According to r2SCAN + SOC, holes in LaScO3 (R-3c) has a highest power factor normalised by the relaxation time at 300 K of 12 ×10¹⁰ W/(m K² s), a highest power factor normalised by the relaxation time at 600 K of 33 ×10¹⁰ W/(m K² s) and a highest power factor normalised by the relaxation time at 900 K of 49 ×10¹⁰ W/(m K² s).
According to r2SCAN + SOC, electrons in BaSrBiSbO6 (R3) has a highest power factor normalised by the relaxation time at 300 K of 10 ×10¹⁰ W/(m K² s), a highest power factor normalised by the relaxation time at 600 K of 31 ×10¹⁰ W/(m K² s) and a highest power factor normalised by the relaxation time at 900 K of 51 ×10¹⁰ W/(m K² s).